Calculated properties

According to r²SCAN, ScHfSb (space group P63/mmc) (no spin) has a formation energy from the elements of -0.4 eV per atom.

At the PBEsol level, titanium diantimonide (space group #12) shows a net magnetization of 0.0 μB/atom.

At the r2SCANh level, Ge1 In2 S4 (space group #12) shows a net magnetization of 0.0 μB/atom.

According to HSE06, Rb₄NiPtAs₄ (rubidium nickel platinum arsenide) (space group #12) has a calculated direct gap Eg^dir of 1.43 eV, a calculated electronic band gap Eg with SOC included of 1.38 eV, a D_calc of 4.89 g/cc and an energy relative to the most stable decomposition products of 2 meV per atom.

According to r²SCAN, the (001) surface of MoSi2-type FeAl₂ (space group #139) has a surface energy σ of 1.6 J/m².

According to r²SCAN, P4 S12 Si9 (space group #217) has a formation energy from the elements of -0.6 eV per atom.

According to r²SCAN, Ag1 La12 Pd11 Sc1 Sn11 (space group #38) has a calculated band gap Eg of 0.0 eV.

According to HSE06, BaAcAgTe3 (space group Pnma) has a calculated band gap Eg of 1.8 eV.

According to r²SCAN, the (010) surface of FeAs2 (space group Pnnm) (no spin) has an E_vac − E_VBM of 5.2 eV.

At the r2SCAN+rVV10 level, calcium magnesium nitride (space group #164) shows a formation energy from the elements of -1.0 eV per atom.

At the r2SCAN+U level, VMoO5 (space group P4/n) shows a formation energy from the elements of -2.1 eV per atom.

At the r²SCAN level, the Lu-Ga compound LuGa₃ (space group #194) shows a net magnetization of 0.0 μB/atom.

According to r²SCAN, Ca7Al4Ge6 (space group Amm2) has a D_calc of 3.33 g/cc, an energy relative to the most stable decomposition products of 35 meV per atom, a cohesive energy of 3.67 eV per atom and a total density of states (TDOS) at EF of 0.32 per eV per atom.

According to r2SCAN+rVV10, the (111) surface of IrSb₂ (iridium antimonide) (space group #205) has a surface energy σ of 1.1 J/m².

According to r²SCAN, the (0001) surface of ZnMoN₂ (zinc molybdenum nitride) (space group #194) has an E_vac − E_VBM of 4.4 eV.

At the r²SCAN level, Mg₃NiTi₄O₁₂ (magnesium nickel titanium oxide) (space group #148) (remark: the magnetic order is undecided) shows a largest atomic magnetic moment of 1.63 μB, a magnetisation μ0M of 0.11 T and a magnetic energy difference ΔE = E_other − EFM (lowest-energy other order) of -1 meV per magnetic atom.

At the HSE06 level, MgNiAl6V6O24(AsO4)2 (space group R3) shows a calculated electronic band gap Eg with SOC included of 2.13 eV.

At the r2SCAN+U level, the (010) surface of Ca1 Ni1 O6 Ta1 Y1 (space group #7) (against: GaAs) (remark: about 0.4 eV less on a face of like energy) shows a VBM depth below vacuum (semi-local functional) of 6.98 eV and a semilocal electron affinity χ = E_vac − EC of 2.95 eV.

At the r²SCAN level, yttrium tungstate (space group #167) shows a D_calc of 4.10 g/cc, an energy relative to the most stable decomposition products of 17 meV per atom and a cohesive energy of 6.74 eV per atom. As measured, Y2W3O12 (Pbcn) has a density of 4.4 g/cm³.

At the r²SCAN level, As2 Os3 S4 (space group #14) shows a formation energy from the elements of -0.4 eV per atom.

According to r²SCAN, the (010) surface of La3 O13 Si4 Y1 (space group #2) has a surface energy σ of 0.9 J/m².

At the HSE06 level, Ba2 Cr2 Li1 Mg4 O24 P4 Tl1 (space group #146) shows a calculated band gap Eg of 4.1 eV.

According to r²SCAN, the (110) surface of SrGa2SeS3 (space group Fddd) has a surface energy σ of 0.5 J/m².

At the r²SCAN level, the (021) surface of Co2 Fe2 N1 O3 (space group #35) (remark: perhaps lowered by a distortion) shows a surface energy σ of 0.9 J/m².